Calculated properties

Compound & Space group & System & Functional & Remark & Result \\
\hline
pristine Ru(0001) & - & band of the bend of CH bonded to two C and two Ru (mixed with the skeletal bend at CH bonded to two C and two Ru; bend of CH bonded to two C and Ru; the lower in wavenumber of 2 such; one mode per cell) at the reacting site after the step RuCp2 → Ru(C5H5)* + C5H5*, in-plane cell area of 1.0 nm² & rev-vdW-DF2 & such values missed their lab check in r2SCAN+rVV10; the product may have lower forms & harmonic wavenumber 760 cm-1 \\
bare Ta(110) & - & ordered monolayer of the carboxylic acid C13H10O2 (R-COOH → RCOO* + ½ H2, R = biphenyl-4-yl), 5.21 molecules per nm², 2 per cell & r²SCAN+rVV10 on rev-vdW-DF2 geometries & not checked against measurements & work function of the uncoated surface 5.02 eV \\
hydroxylated monoclinic HfO$_2$($\bar{1}$11) surface (2.3 terminal OH/nm², 2.3 bridging OH/nm²) & - & Cl atom (bonded to Si, and to Hf of the surface; Cl-Si 2.30 Å, Cl-surface Hf 2.69 Å) of intact adsorbed SiMeCl3, adsorbate coverage of 0.76 per nm² & PBEsol ΔSCF on r²SCAN+rVV10 geometries & its lab check passed, but had no case like this; at best metastable, as a reacted form is lower & core-level Cl 2p3/2 binding energy (from the vacuum level of the adsorbate-free surface, calibrated to one measured line) 204.03 eV \\
amorphous mixed oxide of indium, gallium and zinc in the atomic proportions 2:3:1 & - & Ga atom (bonded to 4 O; to 5 O without the defect; 2.45 Å from the defect) at an O vacancy holding one H (charge -1; as H on metal; the missing O was bonded to 2 In and 2 Ga; nearest metals Ga at 1.8 Å, In at 2.4 Å, Ga at 2.5 Å, In at 3.1 Å and In at 3.3 Å) & LAK on r²SCAN geometries & such values missed their lab check; a learned potential made the glass; it may ionize in a larger cell; metals trap two of the electrons, and in HSE06 such forms are almost never as stable as charge +1 & quadrupole coupling C_Q of ⁷¹Ga -10.5 MHz \\
bilayer of HfSSe (S-Hf-Se from the bottom) on SnS$_2$ in AbC BaC stacking & - & stacking notation starts at the bottom, capitals mark anions, common in-plane lattice imposed on the layers & optB86b-vdW & not checked against measurements & valence band maximum relative to the vacuum above -5.876 eV; conduction band minimum relative to the vacuum above -5.396 eV \\
C & Fd-3m & N on C's site next to a vacancy of C, net spin 1 μB at charge 0 and 2 μB at charge -1 & hybrid DFT (HSE06) & may be a broken-symmetry spin state & transition level above valence band (0/-1) 2.61 eV; transition level below conduction band (0/-1) 2.69 eV \\
In-Zn-O in the amorphous phase (In:Zn at. ratio 1:3) & - & O atom (bonded to 4 Zn; 3.59 Å from the defect) at an O vacancy (charge +2; the missing O was bonded to 2 In and 2 Zn; nearest metals In at 2.4 Å, In at 2.5 Å, Zn at 2.5 Å, Zn at 2.9 Å and Zn at 2.9 Å) & DFT (r2SCAN) & such values missed their lab check; a learned potential made the glass & quadrupole coupling C_Q of ¹⁷O 1.65 MHz; field-gradient asymmetry η 0.79 \\
hydrogen interstitial near the heterointerface of an amorphous ZrO$_2$ film on amorphous Al$_2$O$_3$ & - & distance to interface 2 = 1.6 Å, in a-ZrO$_2$, CN(O) = 1 at q = +1, CN(Zr) = 2 at q = -1 & DFT (r2SCAN) & one site in one model; the H stays a proton, with its electrons on the stack's own atoms; its depth differs with its charge; the same calculation in HSE06 missed its lab check & effective correlation energy U (charge 0) -2.53 eV \\
CaF2 & Fm-3m & vacancy of Ca, net spin 1 μB at charge +1 and 0 μB at charge 0 & DFT (r2SCAN) & this method missed its lab check & transition level above valence band (+1/0) 0.15 eV; transition level below conduction band (+1/0) 7.89 eV \\
magnesium- and titanium-codoped wurtzite GaN, with 16.7% and 16.7% of cation sites occupied, respectively & - & (0001) film, equibiaxial strain +2%, one SQS realization (Ga$_{32}$Mg$_8$Ti$_8$N$_{48}$), single polarization domain & DFT-PBEsol & not checked against measurements & piezoelectric constant e33 1.63 C/m²; piezoelectric constant e31 -0.28 C/m²; piezoelectric constant e15 -0.13 C/m²; piezoelectric constant e31,f of a clamped film -0.98 C/m² \\
(Mg, W) co-doped rutile TiO$_2$ with 1 Mg and 1 W on Ti sites in 16 formula units & - & lowest-energy configuration found, zero stress, Fmm2, ideal rutile axes a ≤ b & r²SCAN+rVV10 & not checked against measurements; functionals disagree on how polar it is; undoped rutile TiO2 comes out much too soft; includes local shifts around the defects & mean polar displacement of Ti along a 0.000 Å; mean polar displacement of Ti along b 0.000 Å; mean polar displacement of Ti along c 0.002 Å \\
a-SiOₓ (x = 1.75, Si$_{40}$O$_{70}$ model) & - & reaction Si-Si + NH3 → Si-NH2 + H-Si of one molecule with one Si-Si bond, single site chosen for a low-energy TS: bond length 2.37 Å, Si under attack bound to 3 O and 1 Si, departing Si bound to 3 O and 1 Si with angles of 107°, 110° and 112° to that bond & rev-vdW-DF2 on r²SCAN+rVV10 geometries & not checked against measurements; the glass is a bond-switching model & energy of the molecule beside the bond before it reacts (relative to the free gas and the empty glass) -0.61 eV \\